Computed values

formula & space group & method & remark & result \\
\hline
KCaMnO$_4$ & Fdd2, No. 43 & r²SCAN & the magnetic order is undecided & largest atomic magnetic moment 1.46 μB; volume magnetization μ$_{0M}$ 0.22 T; E(lowest non-FM order) − E(FM) 0.0 meV per magnetic atom \\
NiIn2S4 & P-3m1 & r²SCAN & - & largest atomic magnetic moment 1.46 μB; volume magnetization μ$_{0M}$ 0.00 T; E(lowest non-FM order) − E(FM) -5.5 meV per magnetic atom \\
LiCrGeO$_4$ & P-4m2, No. 115 & HSE & - & largest atomic magnetic moment 2.40 μB; volume magnetization μ$_{0M}$ 0.00 T; E(lowest non-FM order) − E(FM) -38 meV per magnetic atom \\
Mn6CoZnC2 & Fm-3m & r²SCAN & - & largest atomic magnetic moment 2.96 μB; volume magnetization μ$_{0M}$ 2.02 T; unsigned degree of spin polarisation at E$_F$ 12 %; E(lowest non-FM order) − E(FM) 15 meV per magnetic atom \\
PaUO$_5$ & Pmma, No. 51 & r²SCAN & - & largest atomic magnetic moment 0.88 μB; volume magnetization μ$_{0M}$ 0.00 T; E(lowest non-FM order) − E(FM) -8 meV per magnetic atom \\
Fe$_3$Ge$_2$As & P6/mmm, No. 191 & r²SCAN & - & largest atomic magnetic moment 2.49 μB; volume magnetization μ$_{0M}$ 0.00 T; unsigned degree of spin polarisation at E$_F$ 0.0 %; E(lowest non-FM order) − E(FM) -31 meV per magnetic atom \\
IrTcF8 & C2/c & r²SCAN & - & largest atomic magnetic moment 1.56 μB; volume magnetization μ$_{0M}$ 0.00 T; E(lowest non-FM order) − E(FM) -15.1 meV per magnetic atom \\
beryllium ferrite & Pnma, No. 62 & r2SCAN+U & - & largest atomic magnetic moment 3.98 μB; volume magnetization μ$_{0M}$ 0.00 T; E(lowest non-FM order) − E(FM) -139.4 meV per magnetic atom \\
NaTl$_2$MoF$_6$ & Fm-3m, No. 225 & r2SCANh & - & largest atomic magnetic moment 1.71 μB; volume magnetization μ$_{0M}$ 0.22 T; E(lowest non-FM order) − E(FM) 0.0 meV per magnetic atom \\
Gd2NHCl2 & P-4m2 & GGA-PBE & - & largest atomic magnetic moment 6.76 μB; volume magnetization μ$_{0M}$ 0.00 T; E(lowest non-FM order) − E(FM) -5 meV per magnetic atom \\
K3YbV2O8 & P-3m1 & r²SCAN & - & largest atomic magnetic moment 0.94 μB \\
Au2ReBr6 & C2/m & r2SCAN+rVV10 & - & largest atomic magnetic moment 1.83 μB; volume magnetization μ$_{0M}$ 0.00 T; E(lowest non-FM order) − E(FM) -13 meV per magnetic atom \\